Computed values

S-phase MgCuAl₂, [100], [010] shear strain component = +2.25% by DFT-PBE -> calculated band gap 0.00 eV
Rb₂ScTa₂O₈ [P4/mmm] by DFT-r2SCAN -> calculated band gap 0.00 eV